Simulation summary

formula; space group; case; experiment; method; result
Sn₆Mn; Cmcm; at 2 GPa; -; PBEsol+DMFT; "largest persistent d-electron local moment in the paramagnet 3.392 μ_B; largest equal-time local magnetic moment of any d shell 3.569 μ_B"
ZnBeTe₂; P4̄m2; -1.5% biaxial strain in the (001) plane; -; WC; average volume per atom 24 Å^3/atom
Ru2AlB2; Cmmm; -; -; PBEsol+DMFT; "largest persistent d-electron local moment in the paramagnet 0.041 μ_B; largest equal-time local magnetic moment of any d shell 1.474 μ_B; quasiparticle mass renormalization 1.112"
tristrontium aluminate; I4/mmm; -; Sr3Al2O6 (Pa-3): band gap 6.3 eV; DFT-LDA; computed minimum direct energy gap 2.142 eV